Bi2STeI2, 2D sheet / PBEsol (remark: doubtful) / VBM depth below vacuum: 6.08 eV
tetragonal Nb2Sn (#139), neutral vacant niobium site (Va_Nb), Nb-rich limit, 27-atom supercell / r2SCAN / E_form: 2.18 eV
monoclinic In2Ga2Se3Te (#6), 2D sheet, 2 ML / HSE06+D3 / cleaving energy: 0.19 J/m^2
B2NP (Pmn21), (100) surface, 4.3 Å film / PBEsol / E_surf: 0.97 J/m^2